Simulation summary

r2SCAN run on LaSbO in P2_1/m, no. 11 finished: net magnetic moment μ = 0.00 μB per atom
r2SCAN run on Cu2CdGeTe2Se2 in Fmm2 finished: net magnetic moment μ = 0.00 μB per atom
r2SCAN run on V2CN in R-3m, no. 166 finished: net magnetic moment μ = 0.00 μB per atom
HSE06+D3 run on Bi3In5Se12 in Ia-3d, no. 230 finished: net magnetic moment μ = 0.00 μB per atom
r2SCAN run on AgSc16Mo7O48 in Fmmm, no. 69 finished: net magnetic moment μ = 0.00 μB per atom
r2SCAN run on Al15RhGe16O48 in P312, no. 149 finished: net magnetic moment μ = 0.00 μB per atom
r2SCAN run on TmSbO4 in P-1, no. 2 (remark: 4f moments left out) finished: net magnetic moment μ = 0.00 μB per atom
r2SCAN run on paralstonite BaCa(CO3)2 finished: net magnetic moment μ = 0.00 μB per atom
r2SCAN run on Mn3FeGe2 in Ibam finished: net magnetic moment μ = 0.00 μB per atom
r2SCAN run on CuInTeS in Cc, no. 9 finished: net magnetic moment μ = 0.00 μB per atom
r²SCAN+rVV10 run on Rh3Tl2S2 in R-3m, no. 166 finished: net magnetic moment μ = 0.00 μB per atom
r2SCAN run on Li2Pd3Pb3 in P6_3/mcm, no. 193 finished: net magnetic moment μ = 0.00 μB per atom
r2SCAN run on TiCu3Al in R-3m, no. 166 finished: net magnetic moment μ = 0.23 μB per atom
r²SCAN+rVV10 run on TlLaTiO4 in P4/nmm finished: net magnetic moment μ = 0.00 μB per atom
r²SCAN+rVV10 run on CaGaN in P4/nmm, no. 129 finished: net magnetic moment μ = 0.00 μB per atom
r2SCAN run on Hf3Te in P4/nmm, no. 129 finished: net magnetic moment μ = 0.00 μB per atom
r²SCAN+rVV10 run on CdAlSbTe in Pmn21 finished: net magnetic moment μ = 0.00 μB per atom
r²SCANh run on Ag16Ga7AlB8S32 in I-4 finished: net magnetic moment μ = 0.00 μB per atom
HSE06 run on Zr3TiO8 in I-42m, no. 121 finished: net magnetic moment μ = 0.00 μB per atom
r²SCAN+rVV10 run on PbY4Te3 in I4/mmm finished: net magnetic moment μ = 0.00 μB per atom
r2SCAN run on ReMnIr6 in P4/mmm, no. 123 finished: net magnetic moment μ = 0.00 μB per atom
r2SCAN run on HoPtGe in Pnma, no. 62 (remark: 4f moments left out) finished: net magnetic moment μ = 0.00 μB per atom
HSEsol run on Ag8In8NTe15 in C2, no. 5 finished: net magnetic moment μ = 0.00 μB per atom
HSE06+D3 run on BiSbTeSe2 in R3m, no. 160 finished: net magnetic moment μ = 0.00 μB per atom
r2SCAN run on BaCa6O(PO4)4 in R-3m finished: net magnetic moment μ = 0.00 μB per atom
r²SCAN+rVV10 run on Ba2MgTi3O9 in P4/mmm, no. 123 finished: net magnetic moment μ = 0.00 μB per atom
r2SCAN run on Y3Sc in P6_3/mmc, no. 194 finished: net magnetic moment μ = 0.69 μB per atom
r2SCAN run on La4TeS3 in R-3m finished: net magnetic moment μ = 0.00 μB per atom
r2SCAN run on Fe47AlGe16 in I4/mmm, no. 139 finished: net magnetic moment μ = 1.91 μB per atom
r²SCAN+rVV10 run on RbLaW2O8 in C2/m, no. 12 finished: net magnetic moment μ = 0.00 μB per atom
r2SCAN run on Ag2CuPS4 in Pmn2_1, no. 31 finished: net magnetic moment μ = 0.00 μB per atom
r2SCAN run on Li12Ag6In in R-3, no. 148 finished: net magnetic moment μ = 0.00 μB per atom